First-principles data

When LuRbSe2 [R-3m, rhombohedral] is calculated with r2SCAN+rVV10, the E_f is -1.97 eV per atom.